[r2SCAN+rVV10] BaSrIn4I8 (space group I-4): volume = 39 A^3/atom
[r2SCAN+rVV10] YBiB15C11N15H26Te3 (space group P1): E_form = -0.7 eV atom⁻¹
[r2SCAN] NaCo2As2 (sodium cobalt arsenide) (space group I4/mmm): mass density = 5.72 g/cm3, E_hull (compound itself excluded from the hull) = -6 meV per atom, cohesion energy = 3.55 eV atom⁻¹, density of states at the Fermi level = 0.39 per eV per atom
[r2SCAN+rVV10] In6Ga4Te25 (indium gallium telluride) (space group C2/m): G-modulus = 13 GPa, Young modulus = 32 GPa
[PBEsol] Fe3GaTe2 (space group P63/mmc): G-modulus = 27 GPa, Young modulus = 69 GPa
[r2SCAN] Ca2PdH4 (space group Pnma), (210) surface: E_surf = 0.7 J m⁻²
[r2SCAN] Rb2CuNbTe4 (rubidium copper niobium telluride) (space group Pca2_1): K0 = 14 GPa
[r2SCAN] hexagonal dipalladium silicide: E_form = -0.7 eV atom⁻¹; vs experimental value: formation enthalpy -240 kJ/mol (298 K)
[r2SCAN+U with independent particles and r2SCAN+U's gap, where absorption reaches 1 per μm] La2FeMoO6 (lanthanum iron molybdenum oxide) (space group P2_1/c): threshold energy hν for an absorption coefficient of 1 per micron = 1.61 eV
[r2SCAN+rVV10] lead silicofluoride (1 -1 0) (space group P-1): E_surf = 0.4 J m⁻²
[Boltzmann equation in PET-MAD, on a structure that the potential relaxed and DFT didn't] AgBaCuSiTe4 (space group I-4), temperature: 300: MLIP-BTE fraction of phonon thermal conductivity arising from intermode tunneling at 300 K = 30.59 %, fraction of the scattering of heat-carrying phonons arising from four-phonon (4ph) processes at 300 K in a Boltzmann transport calculation with a machine learning interatomic potential (MLIP) = 17.9 %, phonon MFP at 50% of cumulative κL at 300 K from the Boltzmann transport equation with an MLIP = 7.6 nm, lattice thermal conductivity κa at 300 K (Boltzmann transport, ML potential) = 0.66 W m⁻¹ K⁻¹, phononic thermal conductivity κph parallel to the crystallographic b axis at 300 K from the BTE with a machine learning potential (MLP) = 0.66 W m⁻¹ K⁻¹, c-axis lattice thermal conductivity at 300 K from the Boltzmann transport equation with a machine-learned potential = 0.36 W m⁻¹ K⁻¹
[r2SCAN+rVV10, from the Fermi surface] BiSb2As (space group R3m): ⟨ωp⟩ = 1.71 eV
[r2SCAN+rVV10] BaPtSe3 (barium platinum selenide) (space group P6_3/mmc), (21-30) surface (remark: perhaps lowered by a distortion): E_surf = 0.5 J m⁻²
[r2SCAN+rVV10] HgZn2Te2I2 (space group P-4m2), (001) surface: ionisation energy = 5.8 eV
[r2SCAN] AgZnScTe3 (silver zinc scandium telluride) (space group R3m): E_form = -0.8 eV atom⁻¹
[HSE06] AlGeSi3Te (space group R-3m): smallest HSE06 direct gap between the first and second conduction bands near the band edge (up to 5 eV) = 0.04 eV
[r2SCAN+rVV10] mercury(II) sulfide (space group Pnma): G-modulus = 12 GPa, Young modulus = 31 GPa
[r2SCAN] BaBi2O (barium bismuth oxide) (space group P-3m1): mass density = 7.36 g/cm3, E_hull (compound itself excluded from the hull) = 82 meV per atom, cohesion energy = 3.66 eV atom⁻¹, density of states at the Fermi level = 0.09 per eV per atom
[HSE06] ScTi(BO3)2 (space group P2/c): calculated band gap = 2.8 eV
[r2SCAN+rVV10] As3N (0001) (space group R-3m): E_surf = 0.2 J m⁻²
[r2SCAN] Lu3HfCu4Sn4 intermetallic (space group P-43m): net magnetization = 0.0 μ_B/atom
[Boltzmann equation in PET-MAD, on a structure that the potential relaxed and DFT didn't, with Sn's mass set to 207.2] Al2SnO4 (space group Ama2), temperature: 300, mass of: Sn, mass: 207.2: direction-averaged lattice thermal conductivity κ_lat at 300 K from the phonon BTE with a machine learning potential and one element's atomic mass altered = 4.79 W m⁻¹ K⁻¹, lattice thermal conductivity along the most conductive direction at 300 K from the Boltzmann transport equation (machine-learned potential, atomic mass of one element changed) = 5.32 W m⁻¹ K⁻¹, smallest principal value of the MLIP-based BTE lattice thermal conductivity tensor at 300 K with the mass of one element artificially altered = 4.09 W m⁻¹ K⁻¹, κ_lat anisotropy (max/min) at 300 K from the phonon BTE using an ML potential, with mass substitution on one element = 1.30, isotopically pure κ_lat at 300 K (orientational average, phonon BTE, machine-learned force field, mass substitution on one element) = 4.86 W m⁻¹ K⁻¹, mean relative phonon linewidth at 300 K (BTE, machine-learning potential, one element's mass changed) = 1.55 %
[r2SCAN+U] KPb2MgZnV3O12 (space group Cc): E_form = -2.2 eV atom⁻¹
[r2SCAN] YRhTe (yttrium rhodium telluride) (space group F-43m), temperature: 600, carriers: holes, doping: 19: AMSET peak σS² along the most favorable axis divided by σS² along the least favorable axis at equal p-type doping and 600 K = 1.0, p-type zT_max at 600 K for an assumed κ_lat = 0.94, deformation potential constant for holes = 1.3 eV, ion-clamped dielectric constant passed to AMSET = 14.8